DFT results

1. Ir2Sc2GeSi in Pmc21, element: Ge: r2SCAN, harmonic one-dimensional root-mean-square displacement of germanium at 298 K from r2SCAN 0.067 Å